First-principles data

r²SCAN run on c-Si, Li at a substitutional site (LiSi), charge -1, 2 unpaired electrons (remark: rough, as its electronic state depends on the k-points) finished: d(Li–Si) to the closest Si atom = 2.36 Å, lithium–silicon separation for the 2nd through 4th closest neighboring silicon atoms = 2.48 Å